vdW-DF3-opt1 gives the (010) surface of ScZrCoSi2 (C2/m) (7.7 Å film) (remark: doubtful: it includes the strain energy of another functional's geometry) a surface energy γ of 2.47 J m-2. HSE12s gives the (001) surface of Y2FeC2 (C2/m) (11.3 Å film) (remark: doubtful: it includes the strain energy of another functional's geometry) a surface energy γ of 1.92 J m-2. HSE03 gives the (11-20) surface of Ca5ZnPb3 (P63/mcm) (9.4 Å film) (remark: doubtful: it includes the strain energy of another functional's geometry) a surface energy γ of 0.77 J m-2. PET-MAD-S 1.6 (machine-learned potential) gives the (001) surface of Sr3ZnIn (Cmcm) (8.5 Å film) a surface energy γ of 0.53 J m-2. DFT-PBEsol predicts that a (001)-oriented surface of NaCl-type scandium arsenide (thickness t = 16.2 Å) has a surface energy γ of 0.79 J m-2. DFT-PBEsol gives the (001) surface of Cu8Sn (I4/mmm) (3.7 Å film) a surface energy γ of 1.53 J m-2. optB88-vdW predicts that a (010)-oriented surface of FeIr4Rh3 (C2/m) (thickness t = 6.7 Å) (remark: doubtful: it includes the strain energy of another functional's geometry) has a surface energy γ of 3.06 J m-2. optB88-vdW gives a (110)-oriented surface of Ca2In2Bi3 (C2/m) (thickness t = 8.7 Å) (remark: doubtful: it includes the strain energy of another functional's geometry) a surface energy γ of 0.51 J m-2. DFT-HSE06 predicts that the (110) surface of W5Mo (C2/m) (6.0 Å film) (remark: doubtful: it includes the strain energy of another functional's geometry) has a surface energy γ of 4.26 J m-2. DFT-PBEsol gives a (11-20)-oriented surface of Rh2CoAl (P3m1) (thickness t = 6.7 Å) a surface energy γ of 2.43 J m-2. DFT-r2SCAN predicts that a (100)-oriented surface of Y3IrO (Cmcm) (thickness t = 5.5 Å) has a surface energy γ of 1.28 J m-2. DFT-r2SCAN gives the (010) surface of monoclinic FeAsO4 (P21/c) (12.2 Å film) (remark: not the ground state) a surface energy γ of 0.75 J m-2. DFT-r2SCAN gives a (001)-oriented surface of Ca4Rh2Zn3 (C2/m) (thickness t = 13.1 Å) a surface energy γ of 0.58 J m-2. DFT-PBEsol predicts that a (10-10)-oriented surface of Cs3ClBr2 (P-3m1) (thickness t = 4.3 Å) has a surface energy γ of 0.20 J m-2. PET-OMAD-S (machine-learned potential) predicts that a (001)-oriented surface of Ta2Ti3C5 (Immm) (thickness t = 7.7 Å) has a surface energy γ of 3.60 J m-2. DFT-PBEsol predicts that a (100)-oriented surface of MgZn5O6 (C2/m) (thickness t = 12.8 Å) has a surface energy γ of 0.78 J m-2.